DFT results

A substitutional germanium impurity at the tin site (site 1 of 2) in ordered Sr₀.₅Ca₀.₅SnTe₂ (space group P2/m) (1/8 substitution) was studied in r²SCAN0, where its calculated maximum gap around the Fermi energy equals 2.395 eV and its calculated E_LUMO − E_HOMO equals 2.395 eV.